Calculated properties

rhombohedral ZnIn2SnO6 (zinc indium tin oxide) (R3)
functional: r2SCAN meta-GGA
electron DOS mass: 0.21 m0
hole density-of-states effective mass: 7.78 m0
minimum energy separation to the next conduction band for states near the CBM: 4.14 eV
minimum directional electron effective mass: 0.21 m0
largest principal value of the conduction-band effective mass tensor: 0.21 m0
energy separation between the CBM and the opposite-spin conduction band edge: 0.00 eV